According to HSE06-D3(BJ)//r2SCAN+rVV10, an inhibitor layer of trimethoxy(propyl)silane (bound by Si(nPr)(OMe)3 + H* → SiC5H13O2* + CH4O) on hydroxylated monoclinic ZrO2(-111) with 4.5 bridging OH nm⁻² (surface cell area 1.33 nm²) (remark: r2SCAN+rVV10 missed its lab check on layers' densities and losses; sensitive to the site) has a reaction energy per added molecule (from 0 to 0.8 per nm²) of -2.06 eV, a reaction energy per added molecule (from 0.8 to 1.5 per nm²) of -2.14 eV, a reaction energy per added molecule (from 1.5 to 2.3 per nm²) of -2.07 eV and a reaction energy per added molecule (from 2.3 to 3 per nm²) of 0.45 eV.
According to HSE06-D3(BJ)//r2SCAN+rVV10, an inhibitor layer of isopropanol (bound by iPrOH → C3H7O* + H*, opening a bond of the surface) on amorphous SiO2 with 4.1×10¹⁴ OH/cm² (surface cell area 1.45 nm²) (remark: r2SCAN+rVV10 missed its lab check on layers' densities and losses; one more molecule would fit; one patch of a glass that a learned potential made; sensitive to the site; the slab has a lower form; this layer may not form) has a reaction energy per added molecule (from 0.7 to 1.4 per nm²) of -1.17 eV and a reaction energy per added molecule (from 1.4 to 2.1 per nm²) of -0.45 eV.
According to optB88-vdW on rev-vdW-DF2 geometries, an ordered monolayer of the carboxylic acid C13H23F3O2 (R-COOH → RCOO* + H*, R = 12,12,12-trifluorododecyl, H* on a surface anion) on bare α-Al2O3(0001) slab (remark: not checked against measurements; a small difference, which magnifies errors; at one density or more, includes a rearrangement of the surface; at one density or more, a surface atom has sunk, which raises the work function, and another form may be as low) has a reaction energy per added molecule (on going from 3.41 to 3.83 per nm², negative if favourable) of -3.9 eV.
At the RPBE//r2SCAN+rVV10 level, an inhibitor layer of 1-hexene (bound by BuCHCH2 → C6H11* + ½ H2) on bare Cu(111) surface (surface cell area 1.48 nm²) (remark: r2SCAN+rVV10 missed its lab check on layers' densities and losses; the full layer is unfavourable at 200 °C and 100 Pa) shows a reaction energy per added molecule (from 2 to 2.7 per nm²) of 1.31 eV and a reaction energy per added molecule (from 2.7 to 3.4 per nm²) of 2.57 eV.
According to r2SCAN+rVV10, an inhibitor layer of aniline (bound by aniline → C6H6N* + ½ H2) on bare W(110) surface (surface cell area 1.48 nm²) (remark: this method missed its lab check on layers' densities and losses) has a reaction energy per added molecule (from 0 to 0.7 per nm²) of -3.02 eV and a reaction energy per added molecule (from 0.7 to 1.3 per nm²) of -3.02 eV.
According to rev-vdW-DF2, an ordered monolayer of the thiol C7H8S (R-SH → RS* + ½ H2, R = benzyl) on pristine Ru(0001) (remark: not checked against measurements; a small difference, which magnifies errors) has a reaction energy per added molecule (on going from 3.17 to 3.97 per nm², negative if favourable) of -2.3 eV and a reaction energy per added molecule (on going from 3.97 to 4.54 per nm², negative if favourable) of -1.7 eV.
According to r2SCAN+rVV10, an inhibitor layer of benzenethiol (bound by PhSH + OH* → C6H5S* + H2O) on amorphous HfO2 with 6.7×10¹⁴ OH/cm² (surface cell area 1.19 nm²) (remark: this method missed its lab check on layers' densities and losses; one patch of a glass that a learned potential made) has a reaction energy per added molecule (from 0 to 0.8 per nm²) of -0.27 eV, a reaction energy per added molecule (from 0.8 to 1.7 per nm²) of -0.11 eV, a reaction energy per added molecule (from 1.7 to 2.5 per nm²) of -0.04 eV and a reaction energy per added molecule (from 2.5 to 3.3 per nm²) of 0.04 eV.
According to r2SCAN+rVV10 on rev-vdW-DF2 geometries, an ordered monolayer of the carboxylic acid C19H38O2 (R-COOH → RCOO* + ½ H2, R = octadecyl) on pristine Mo(110) (remark: not checked against measurements; a small difference, which magnifies errors; at one density or more, a carboxylate has bent over, and binds through its carbon too) has a reaction energy per added molecule (on going from 3.58 to 4.09 per nm², negative if favourable) of -3.1 eV and a reaction energy per added molecule (on going from 4.09 to 4.77 per nm², negative if favourable) of -3.1 eV.
According to rev-vdW-DF2//r2SCAN+rVV10, an inhibitor layer of aniline (bound by aniline + OH* → C6H6N* + H2O) on amorphous Ta2O5 with 4.7×10¹⁴ OH/cm² (surface cell area 1.27 nm²) (remark: r2SCAN+rVV10 missed its lab check on layers' densities and losses; one patch of a glass that a learned potential made; the full layer is unfavourable at 200 °C and 100 Pa; the slab has a lower form) has a reaction energy per added molecule (from 3.1 to 3.9 per nm²) of 0.34 eV.
According to r2SCAN+rVV10 on rev-vdW-DF2 geometries, an ordered monolayer of the phosphonic acid C8H19O3P (R-PO(OH)2 → RPO3H* + H*, R = octyl, H* on a surface anion) on bare wurtzite ZnO(10-10) (remark: not checked against measurements; a small difference, which magnifies errors; at one density or more, a proton has passed between the heads, so the equation gives their average form) has a reaction energy per added molecule (on going from 2.98 to 3.98 per nm², negative if favourable) of -2.7 eV.
At the optB88-vdW on rev-vdW-DF2 geometries level, an ordered monolayer of the silanetriol C8H20O3Si (O-H* + R-Si(OH)3 → O-Si(OH)2R* + H2O, R = octyl) on β-Si3N4(0001) with 6.0 OH and 6.0 NH per nm² (remark: not checked against measurements; the silanes aren't cross-linked; a small difference, which magnifies errors) shows a reaction energy per added molecule (on going from 2.00 to 4.00 per nm², negative if favourable) of -1.1 eV.
At the RPBE//r2SCAN+rVV10 level, an inhibitor layer of bis(dimethylamino)dimethylsilane (bound by SiMe2(NMe2)2 → SiC4H12N* + C2H6N*) on bare (001) face of TiSi2 in the C54 structure (Strukturbericht notation) (surface cell area 1.57 nm²) (remark: r2SCAN+rVV10 missed its lab check on layers' densities and losses; the slab has a lower form) shows a reaction energy per added molecule (from 0 to 0.6 per nm²) of -0.32 eV, a reaction energy per added molecule (from 0.6 to 1.3 per nm²) of 0.12 eV and a reaction energy per added molecule (from 1.3 to 1.9 per nm²) of 4.36 eV.